Calculations on Ga2Au2Ba (P4/nmm, tetragonal) with r2SCAN yield a N(E) within ~0.4 eV of EF of 0.519 states/eV per atom.